rVV10 predicts that KH4WNS4 (I-4) has a lowest zone-center optical phonon frequency (negative if imaginary) of 42.63 1/cm.
PBEsol predicts that CaLaNiCu (Amm2) has a lowest zone-center optical phonon frequency (negative if imaginary) of 86.17 1/cm.
PET-OMat-S (machine-learned potential) predicts that Ga2 In1 N4 Y1 (I-4) has a lowest zone-center optical phonon frequency (negative if imaginary) of 140.2 1/cm.
PBEsol gives B1 S3 Y1 (C2/m) ((001)-plane biaxial strain: +0.75%) a lowest zone-center optical phonon frequency (negative if imaginary) of 108.0 1/cm.
r2SCAN predicts that S2 Sb1 Sc1 (P1) has a lowest zone-center optical phonon frequency (negative if imaginary) of 48.52 1/cm, an average high-frequency dielectric constant of 8.375 and a directionally averaged long-wavelength refractive index of 2.894.
PBEsol predicts that Ag1 Cd1 Sc1 Y1 (P4mm) has a lowest zone-center optical phonon frequency (negative if imaginary) of 92.46 1/cm and a ρ_c (phonon-limited, 300 K) of 76.34 μΩ-cm.
SevenNet-0 (machine-learned potential) gives Ru1 Te1 Y2 (R-3m) a lowest zone-center optical phonon frequency (negative if imaginary) of 81.53 1/cm.
r2SCAN gives Mg2KGaS4 (I-42m) (on the lattice of Mg2AgGaS4) a lowest zone-center optical phonon frequency (negative if imaginary) of 35.11 1/cm, an average high-frequency dielectric constant of 3.970, a directionally averaged long-wavelength refractive index of 1.993 and a double refraction (n_e − n_o) of 0.070.
HSE06 predicts that Cs1 I1 O6 Pb1 (P312) (fixed CsGeO6I cell) has a lowest zone-center optical phonon frequency (negative if imaginary) of 42.97 1/cm.
r2SCAN gives Ge1 Mn2 (P6_3/mmc) (remark: doubtful: two programs disagree under PBEsol) a lowest zone-center optical phonon frequency (negative if imaginary) of 120.4 1/cm.
r2SCAN predicts that Pb1 S1 Se1 Sn1 (P2/m) (uniaxial strain ∥ [100]: -1.5%) has a lowest zone-center optical phonon frequency (negative if imaginary) of -85.03 1/cm.
PBEsol gives alpha-Sr2VO4 (I4/mmm) (+1.6% biaxial strain in the (100) plane) a lowest zone-center optical phonon frequency (negative if imaginary) of 117.5 1/cm.
LDA gives F4 Si1 (I-43m) (under an applied pressure of 6 GPa) a lowest zone-center optical phonon frequency (negative if imaginary) of 212.0 1/cm.
HSE06 predicts that Ca1 Ge1 Ir2 Si1 (I4mm) ((100)-plane biaxial strain: +2%) has a lowest zone-center optical phonon frequency (negative if imaginary) of 121.8 1/cm.
PBEsol predicts that Lu1 Se4 Ta1 (P2/c) has a lowest zone-center optical phonon frequency (negative if imaginary) of 38.60 1/cm.
r2SCAN gives Sr6AlFeO2 (Fm-3m) (-1.5% uniaxial strain along [111], other dimensions held) (remark: doubtful) a lowest zone-center optical phonon frequency (negative if imaginary) of -34.95 1/cm.